First-principles data

Within GGA-PBEsol, SrGa2 in I41/amd is found to have a density of electronic states g(E) within roughly 0.4 eV on either side of the Fermi level of 0.559 states/eV per atom. Ta4NbVN6 in P-6 (1 + 1 superlattice) was studied in r²SCAN, where its density of electronic states g(E) within roughly 0.4 eV on either side of the Fermi level equals 0.145 states/eV per atom. Within GGA-PBE, PtPdTe2Se2 in P2 (2 + 2 superlattice) is found to have a density of electronic states g(E) within roughly 0.4 eV on either side of the Fermi level of 0.409 states/eV per atom. monoclinic Co4IrPdPt2 in P2/c (2 + 2 superlattice) was studied in GGA-PBEsol, where its density of electronic states g(E) within roughly 0.4 eV on either side of the Fermi level equals 1.169 states/eV per atom, its degree of spin polarisation around EF equals -49.77 % and its largest local magnetic moment (spin contribution) equals 1.864 Bohr magnetons. CoNiGe4 in R-3m was studied in r²SCAN, where its density of electronic states g(E) within roughly 0.4 eV on either side of the Fermi level equals 0.309 states/eV per atom. Within GGA-PBEsol, hexagonal BiPd2Sn in P-6m2 is found to have a density of electronic states g(E) within roughly 0.4 eV on either side of the Fermi level of 0.440 states/eV per atom. Within GGA-PBE, trigonal Ge2SiSn in P3m1 is found to have a density of electronic states g(E) within roughly 0.4 eV on either side of the Fermi level of 0.082 states/eV per atom. trigonal C2HfW2Zr in P3m1 (1 + 1 superlattice) was studied in GGA-PBEsol, where its density of electronic states g(E) within roughly 0.4 eV on either side of the Fermi level equals 0.515 states/eV per atom. Within GGA-PBEsol, TcNi in P4/nmm (2 + 2 superlattice) is found to have a density of electronic states g(E) within roughly 0.4 eV on either side of the Fermi level of 1.281 states/eV per atom. alpha-hafnium was studied in WC, where its density of electronic states g(E) within roughly 0.4 eV on either side of the Fermi level equals 0.870 states/eV per atom. TaWMo4 in Cmmm (1 + 1 superlattice) was studied in r²SCAN, where its density of electronic states g(E) within roughly 0.4 eV on either side of the Fermi level equals 0.492 states/eV per atom. orthorhombic C2N2NbTaW2 in Pmm2 (1 + 1 superlattice) was studied in SCAN, where its density of electronic states g(E) within roughly 0.4 eV on either side of the Fermi level equals 0.121 states/eV per atom. Within r²SCAN, CoIr in P-6m2 (1 + 1 superlattice) (remark: not the ground state) is found to have a density of electronic states g(E) within roughly 0.4 eV on either side of the Fermi level of 0.857 states/eV per atom, a degree of spin polarisation around EF of -19.16 % and a largest local magnetic moment (spin contribution) of 2.070 Bohr magnetons. orthorhombic GeSiW in Cmcm was studied in GGA-PBE, where its density of electronic states g(E) within roughly 0.4 eV on either side of the Fermi level equals 0.187 states/eV per atom. Within LDA (VWN), hexagonal MoS4V in P-6m2 is found to have a density of electronic states g(E) within roughly 0.4 eV on either side of the Fermi level of 0.405 states/eV per atom and a largest local magnetic moment (spin contribution) of 0.001 Bohr magnetons. trigonal HgN2Si in P3m1 was studied in GGA-PBEsol (remark: doubtful), where its density of electronic states g(E) within roughly 0.4 eV on either side of the Fermi level equals 0.109 states/eV per atom.